Computed values

compound & symmetry & measured & theory & result \\
\hline
wurtzite MgS & P6$_3$mc, no. 186 & MgS (cubic, Fm-3m): density 2.68 g/cm³ (298 K) & r²SCAN & volumetric mass density 2.06 g/cm^3; energy above the lowest-energy combination of other phases 24 meV/atom \\
Ca2Bi5Sb & P4/mmm & - & r²SCAN & volumetric mass density 8.55 g/cm^3; energy above the lowest-energy combination of other phases 120 meV/atom; crystal binding energy relative to isolated atoms 2.66 eV per atom; density of states at the Fermi level 0.44 per eV per atom \\
Zr$_2$NbC$_3$ & P$\bar{3}$m1, no. 164 & - & r²SCAN & volumetric mass density 6.95 g/cm^3; energy above the lowest-energy combination of other phases 4 meV/atom; crystal binding energy relative to isolated atoms 7.67 eV per atom; density of states at the Fermi level 0.26 per eV per atom \\
Hg$_2$Si$_2$O$_5$ & C2, no. 5 & - & r²SCAN & volumetric mass density 5.94 g/cm^3; energy above the lowest-energy combination of other phases 43 meV/atom; crystal binding energy relative to isolated atoms 4.80 eV per atom \\